DFT results

## alpha-alumina, Cd-on-Al substitution, charge +1, spin 1, about C3 symmetry, nucleus: Al with 6 O at 1.84 to 2.01 Å, 2.01 Å from the atom with the most spin
r²SCAN on HSE06 geometries results
remark: the isotropic part lacks core polarization
²⁷Al Fermi contact coupling A_iso: -5.89 MHz
b(²⁷Al) = (A_∥ − A_iso)/2: 0.17 MHz

## wurtzite aluminum nitride [P6_3mc], Se-on-N substitution, charge 0, spin 1/2, about Cs symmetry, nucleus: Al with 4 N at 1.86 to 1.90 Å, 4.96 Å from the atom with the most spin, mean of 2 alike
PBEsol on HSE06 geometries results
remark: the isotropic part lacks core polarization
²⁷Al Fermi contact coupling A_iso: 47.4 MHz
b(²⁷Al) = (A_∥ − A_iso)/2: 1.16 MHz